| Crystal | Space group | Functional | Result |
|---|---|---|---|
| TaNb<sub>2</sub>P<sub>3</sub> | I4/mmm | DFT-PBE | density ρ 7.809 g cm⁻³; ⟨d<sub>NN</sub>⟩ 2.503 Å; unit cell dimension a 3.582 Å; cell parameter along the c axis 15.24 Å; average nearest-neighbor distance at the 6-coordinate P site 2.536 Å |
| Cs<sub>2</sub>Zn<sub>3</sub>N<sub>2</sub>Se | P6/mmm | DFT-PBE | density ρ 3.826 g cm⁻³; ⟨d<sub>NN</sub>⟩ 2.489 Å; unit cell dimension a 6.325 Å; cell parameter along the c axis 7.128 Å; average nearest-neighbor distance at the 6-coordinate Se site 3.652 Å |